Calculated properties

With rev-vdW-DF2//r2SCAN+rVV10, we obtain for the reaction Mo(PhEt)2 → C16H19Mo* + H* (by C-H scission; Mo(PhEt)2 = bis(ethylbenzene)molybdenum) at a full inhibitor layer of (dimethylamino)trimethylsilane (bound by SiMe3(NMe2) → SiC5H14N* + ½ H2; 2.0 per nm²), less one molecule per cell, on clean W(110) (1.48 nm² periodic slab model) (remark: not checked against measurements) an E_a from the adsorbed state of 0.06 eV.
With hybrid DFT (HSE06), we obtain for fluorine in an interstitial position in wurtzite zinc(II) oxide (P63mc) a shortest F–Zn separation, defect charge 0 of 1.95 Å and a shortest F–Zn separation, defect charge -1 of 2.01 Å.
Calculations on the gas-phase reaction Ta(NEt)(OEt)3 → Ta(NEt)(OEt)2 + OEt with PBE0-D3(BJ) yield an initial-state Ta-O bond length for the ligand that is lost of 1.898 Å, a total Wiberg-Mayer bond order to the leaving ligand of 0.92, a relaxed force constant of the dissociating bond of 390 N/m, a Q_Bader(L), L = leaving ligand, reactant geometry of -0.62 e and an electronic bond dissociation energy without fragment relaxation of 496 kJ mol⁻¹.
Calculations on a free-standing α-Ga2O3(0001) slab (corundum, R-3c) with 4 cation layers (pristine surface, indexed using lattice parameters 5.0, 5.0 and 13.4 Å) with r2SCAN+rVV10 (remark: not checked against measurements; the k-mesh can miss a band edge) yield an EA (bulk band edge, mean of both faces) of 3.59 eV.